formula  system  theory  remark  ⁷¹Ga quadrupolar coupling constant C_Q [MHz]  η (EFG)
low-density amorphous InGaZnO4 (4.75 g/cm³)  Ga atom (bonded to 4 O; 3.00 Å from the defect) at an O vacancy (charge +2; the missing O was bonded to 1 In, 1 Ga and 1 Zn; nearest metals In at 2.4 Å, Zn at 2.5 Å, Ga at 3.0 Å, Ga at 3.4 Å and Zn at 3.8 Å)  r2SCAN  such values missed their lab check; a learned potential made the glass; includes a lasting rearrangement of the glass  -8.6  0.85